Calculations on an N vacancy near the interface of pseudomorphic Al0.25Ga0.75N on GaN(0001) (6.1 Å into the Al0.25Ga0.75N from interface 1, the Ga-face (0001) of GaN against Al0.25Ga0.75N, site bonded to 1 Al + 3 Ga) with HSE06 (remark: one site in one model; this method missed its lab check) yield an isotropic HFCC (69Ga) of the atom with the largest spin population, charge state +2 of 82.4 MHz.